Computed values

amorphous In-Zn mixed oxide with a molar In-to-Zn ratio of 1:1, In atom (bonded to 5 O; 3.92 Å from the defect) at an O vacancy with one H 2.2 Å away (charge -1; as H on metal; the missing O was bonded to 2 In and 1 Zn; the metals nearest to the vacant site are In at 1.6 Å, In at 1.8 Å, Zn at 2.3 Å, In at 3.2 Å and In at 3.3 Å) by DFT (r2SCAN) (remark: not checked against measurements; a learned potential made the glass; the structure isn't a minimum in HSE06; it may ionize in a larger cell; metals trap two of the electrons, and in HSE06 such forms are almost never as stable as charge +1; without the cell's charged background, about 0.2 eV higher per unit of positive charge; with the core hole its sign may differ) -> initial-state chemical shift of the In 1s binding energy from its mean in the defect-free film -0.20 eV, initial-state chemical shift of the In 1s XPS binding energy from the same atom's defect-free value 0.04 eV